{"formula": "Ir2CrTa", "sg": "P4/mmm", "xc": "DFT-r2SCAN", "bulk modulus B [GPa]": 272}
{"formula": "TlCeF5", "sg": "Immm", "xc": "DFT-r2SCAN", "number of electrons in occupied 4f states per Ce atom": 0.8, "occupied Ce 4f band centre relative to the VBM [eV]": -2.31, "number of electrons in occupied 2p states per F atom": 5.4, "occupied F 2p band centre relative to the VBM [eV]": -2.64}